Calculated properties

InGeGaTe3 [Fmm2] by LDA → volume 26.4 Å3/atom